{"compound": "monoclinic BeAg₂SnTe₂S₂", "space_group": "C2, no. 5", "method": "PBEsol+D3(BJ)", "remark": "doubtful: it includes the strain energy of another functional's geometry", "energy of mixing from BeAg2SnS4 and BeAg2SnTe4 in the I-4 structure [meV/atom]": 31.40}
{"compound": "triclinic BeAg₂SnTeS₃", "space_group": "P1, no. 1", "method": "r²SCANh", "remark": "doubtful: it includes the strain energy of another functional's geometry", "energy of mixing from BeAg2SnS4 and BeAg2SnTe4 in the I-4 structure [meV/atom]": 22.24}